Calculated properties

1. K2MgH4(001) surface (I4/mmm), 6.7 Å slab: HSE06+BSE electron–hole binding energy of the lowest direct excitonic state 1.224 eV, lowest dipole-allowed exciton energy 2.563 eV
2. CrAl7 (Fm-3m), neutral missing Al atom (v_{Al}) (next to 10 Al and 2 Cr), 32-atom supercell, Al-rich conditions: rev-vdW-DF2 (remark: doubtful: it includes the strain energy of another functional's geometry) defect formation enthalpy ΔH_f 0.8 eV
3. Mg3RhAg (Cmcm), neutral C in an interstitial position (C_{i}), 30-atom simulation cell, with respect to the elemental phases: HSE06 (remark: doubtful: it includes the strain energy of another functional's geometry) defect formation enthalpy ΔH_f 1.9 eV
4. Ge2ZrF8 (C2/m), O-for-F substitution (O_{F}) (site 3 of 3), 1 out of 32: r²SCAN+rVV10 (remark: doubtful: the cells may differ in a second way, such as a distortion that only some of them made, so their differences needn't come from the stated change) ΔE_sub 1.7 eV
5. ScAuIn (P-62m): PBEsol volume per atom 20 Å3/atom
6. Ag3Sn (P6_3/mmc): r2SCAN near-Fermi-level density of states (DOS, window half-width ≈ 0.2 eV) 0.263 states/eV per atom
7. Nb12CuPb3 (Fm-3): rVV10 calculated band gap 0.0 eV
8. Y3CoAl3Sn2 (P-62m): HSE06 (remark: doubtful: it includes the strain energy of another functional's geometry) ΔE_f -0.7 eV/atom
9. Cs2LiFeCl6, thin film exposing the (110) face, thickness ≈ 14 Å, Br substituted for the outermost Cl: HISS maximum site-projected spin moment 4.237 μ_B
10. Ti2N(11-20) surface (P-31m), 10.2 Å slab: HSE06 calculated band gap 0.0 eV
11. V6RhGa (Pm-3), neutral missing vanadium atom (Va_{V}), calculated in a cell of 32 atoms: r²SCAN+SOC near-Fermi-level density of states (DOS, window half-width ≈ 0.4 eV) 0.996 states/eV per atom
12. Y4AgSeS2 (P2/m), Cl-for-S substitution (Cl_{S}) (site 2 of 2), 1 out of 8: r2SCAN ΔE_sub 1.7 eV